Simulation summary

| Compound | Space group | Case | Theory | Result |
|---|---|---|---|---|
| rock-salt BaO | Fm-3m | interstitial Li, in the growth that favours it most | r2SCAN with HSE06 band edges | E_form (EF at midgap) -0.06 eV |
| beta-MgMoO4 | - | Fe_Mg center, crystallographic site 4i, (x, y, z) = (0.2, 0, 0.36) | r2SCAN with HSE06 band edges | transition level ε(+/2+) measured from the VBM 0.46 eV |